| compound | symmetry | functional | remark | formation enthalpy [eV per atom] |
|---|---|---|---|---|
| NbPtGe | P2_1/m, No. 11 | DFT (r2SCAN) | - | -0.46 |
| LaAg2Ga2 | I4/mmm, No. 139 | SOGGA | - | -0.45 |
| Ir7Ga | Fm-3m | DFT-LDA | doubtful: it includes the strain energy of another functional's geometry | -0.06 |
| RbNaAg2Se2 | P-3m1, No. 164 | hybrid DFT (HSE06) | - | -0.76 |
| Mg2ZnN2 | C2/m, No. 12 | DFT (r2SCAN) | - | -0.60 |
| ScTiB4 | Immm, No. 71 | DFT-LDA | doubtful: it includes the strain energy of another functional's geometry | -1.00 |
| Ga4Al2NSb5 | P3m1, No. 156 | hybrid DFT (HSE06) | - | -0.02 |
| In2GaAs3 | P3m1 | PET-OMat-S (machine-learned potential) | - | -0.24 |
| RuPdP | P4/nmm, No. 129 | DFT (r2SCAN) | - | -0.52 |
| TiTaSi | P4/nmm, No. 129 | DFT (r2SCAN) | - | -0.55 |
| SnMoSe4 | Cm | optPBE-vdW | - | -0.26 |
| ZnIn2GeN4 | I-42m | WC | doubtful: it includes the strain energy of another functional's geometry | -0.09 |
| GaAl2In2BAs6 | Cm, No. 8 | DFT-LDA | doubtful: it includes the strain energy of another functional's geometry | -0.17 |
| Nb3Co4Zn | R-3m | DFT (PBEsol) | - | -0.11 |
| Ca3Ag2Si | P4/mmm, No. 123 | hybrid DFT (HSE06) | - | -0.27 |
| La2ZrNbGe2 | Immm, No. 71 | PET-OMat-S (machine-learned potential) | - | -0.59 |